DFT results

Compound, Symmetry, System, Theory, Result
NiPtBi3, P2_1/m, -1.5% uniaxial strain along [001], r²SCAN+rVV10, electronic density of states near the Fermi level (within about 0.2 eV) 0.513 states/eV per atom
LaNiGa5, P4/mmm, -, PBEsol, electronic density of states near the Fermi level (within about 0.2 eV) 0.413 states/eV per atom; polycrystalline shear modulus in the Voigt-Reuss-Hill approximation 50.63 GPa; modulus of elasticity (Hill average) 126.6 GPa; elastic tensor component C11 165.1 GPa; elastic tensor component C12 39.07 GPa; elastic tensor component C13 47.06 GPa
TiRh4Zn2Ge, P4/mmm, -, PBEsol, electronic density of states near the Fermi level (within about 0.2 eV) 0.301 states/eV per atom; polycrystalline shear modulus in the Voigt-Reuss-Hill approximation 75.98 GPa; modulus of elasticity (Hill average) 204.2 GPa; elastic tensor component C11 328.9 GPa; elastic tensor component C12 133.2 GPa; elastic tensor component C13 195.0 GPa
Y5ScGa2O2, Amm2, +4.5% shear strain between [010] and [100], HSE06, electronic density of states near the Fermi level (within about 0.2 eV) 0.535 states/eV per atom